{"compound": "Ag2S (silver sulphide)", "space_group": "P42/nnm, no. 134", "lab value": "Ag2S (P21/c): density = 7.32 g/cm³ (293 K)", "method": "r2SCAN+D4", "D_calc [g/cm³]": 6.03, "signed distance to the hull of all other phases (positive above) [meV atom⁻¹]": 63}
{"compound": "MnAgF3", "space_group": "C2/m, no. 12", "method": "r2SCAN+U", "D_calc [g/cm³]": 5.36}